Simulation summary

## NbTa2Mo6 in P-31m
HSE12s+SOC results
average DOS within approximately ±0.2 eV of the Fermi level: 0.397 states/eV per atom

## HfRe in Pm-3m
vdW-DF3-opt2 results
average DOS within approximately ±0.2 eV of the Fermi level: 0.707 states/eV per atom
avg. Fermi velocity vF: 6.983 10⁵ m/s
G_Hill: 84.40 GPa
VRH-averaged elastic modulus E: 224.1 GPa
C11: 339.4 GPa
C12: 155.7 GPa

## TiAu2 in I4/mmm, ε_biax = +2.4% in the (100) plane
mBEEF results
average DOS within approximately ±0.2 eV of the Fermi level: 0.441 states/eV per atom
avg. Fermi velocity vF: 3.472 10⁵ m/s
spin polarization around the Fermi energy: 41.04 %
maximum spin magnetic moment on a single atom: 0.500 μ_B

## Sc2HfN3 in Immm
rMS-RPBEl results
average DOS within approximately ±0.2 eV of the Fermi level: 0.174 states/eV per atom

## Ba2Ga3Sn in Pmm2
rSCAN results
average DOS within approximately ±0.2 eV of the Fermi level: 0.435 states/eV per atom

## TaIrAl in P-62m
r²SCAN+rVV10 results
average DOS within approximately ±0.2 eV of the Fermi level: 0.361 states/eV per atom

## Ti3Ga in Pm-3m
DFT (LDA) results
average DOS within approximately ±0.2 eV of the Fermi level: 0.888 states/eV per atom

## TiZn2Sb in I-4m2, on the lattice of ZrZn2Sb
OFR2 results
average DOS within approximately ±0.2 eV of the Fermi level: 0.528 states/eV per atom
avg. Fermi velocity vF: 3.745 10⁵ m/s

## Hf3MoSi2 in Cmmm
DFT-PBEsol results
average DOS within approximately ±0.2 eV of the Fermi level: 0.663 states/eV per atom
G_Hill: 66.06 GPa
VRH-averaged elastic modulus E: 174.2 GPa
isotropic Poisson ratio (VRH): 0.319
longitudinal sound velocity vl (polycrystalline): 4.714 km/s
transverse acoustic velocity vT in polycrystalline form: 2.433 km/s

## Ga2SbBi in I-42d
DFT-HSE06 results
average DOS within approximately ±0.2 eV of the Fermi level: 0.008 states/eV per atom

## VNi in Pm-3m
DFT-r2SCAN results
average DOS within approximately ±0.2 eV of the Fermi level: 1.126 states/eV per atom
avg. Fermi velocity vF: 3.084 10⁵ m/s
spin polarization around the Fermi energy: 9.30 %
maximum spin magnetic moment on a single atom: 1.616 μ_B

## InAlAsBi in Pmmn
WC results
remark: doubtful: the cells may differ in a second way, such as a distortion that only some of them made, so their differences needn't come from the stated change
average DOS within approximately ±0.2 eV of the Fermi level: 0.337 states/eV per atom

## Zr6PdSi2 in P-62m
rSCAN results
average DOS within approximately ±0.2 eV of the Fermi level: 0.953 states/eV per atom

## Cu3O in P6322, in the Cu3N lattice
DFT-PBEsol results
average DOS within approximately ±0.2 eV of the Fermi level: 0.198 states/eV per atom

## Si4C3Ge in P-43m, ε_biax = +1% in the (001) plane
TPSS results
average DOS within approximately ±0.2 eV of the Fermi level: 0.135 states/eV per atom

## MnPd5 in P-62m, +6.75% shear strain between [1-100] and [11-20]
HISS results
remark: not the ground state
average DOS within approximately ±0.2 eV of the Fermi level: 0.404 states/eV per atom
spin polarization around the Fermi energy: -53.35 %
maximum spin magnetic moment on a single atom: 4.547 μ_B
strain energy: 10.37 meV atom⁻¹
τ_shear: 3.362 GPa

## Ga2NSb in Pmc21, P = 4 GPa
DFT-HSE06 results
average DOS within approximately ±0.2 eV of the Fermi level: 0.122 states/eV per atom

## AgZr2Al in P4/mmm, on the lattice of MgZr2Al
BEEF-vdW results
average DOS within approximately ±0.2 eV of the Fermi level: 1.008 states/eV per atom
avg. Fermi velocity vF: 3.461 10⁵ m/s

## NbMoSe3Te in P3m1, ε_biax = -3% in the (0001) plane
MS1 results
average DOS within approximately ±0.2 eV of the Fermi level: 0.577 states/eV per atom

## orthorhombic RuB2, ε_biax = +1% in the (010) plane
DFT-PBEsol results
average DOS within approximately ±0.2 eV of the Fermi level: 0.228 states/eV per atom
strain energy: 3.428 meV atom⁻¹
mean in-plane stress (negative in compression): 6.056 GPa

## In4NP3 in R3m, ε_biax = +1% in the (0001) plane
DFT-r2SCAN results
remark: doubtful: the average over energy may be far from the value at the Fermi level itself, and can even change the other way
average DOS within approximately ±0.2 eV of the Fermi level: 0.043 states/eV per atom

## Co3Al2Ge2 in Immm
DFT-r2SCAN results
average DOS within approximately ±0.2 eV of the Fermi level: 0.412 states/eV per atom

## ScRu3B2 in P6/mmm, in the LuRu3B2 lattice
optB88-vdW results
average DOS within approximately ±0.2 eV of the Fermi level: 0.635 states/eV per atom

## CaZr2Ir2 in I4/mmm
DFT-r2SCAN results
average DOS within approximately ±0.2 eV of the Fermi level: 0.703 states/eV per atom